First-principles data

Task: estimate the r2SCAN+rVV10 result for a top Zr atom (originally bonded to 6 O) carrying 2 tfac (the surface has 2 H on its O atoms; tfac = trifluoroacetylacetonate) on clean m-ZrO2(-111) (1.33 nm² cell) (remark: a state may be metastable).
Answer: outward displacement of the Zr atom 0.03 angstrom